1. Nb3V2Cr [Cmmm]: HSE (remark: doubtful: the cell and its end members may not have kept one structure) excess enthalpy over a mechanical mixture of Cmmm V$_5$Cr and Cmmm Nb$_5$Cr 24.58 meV per atom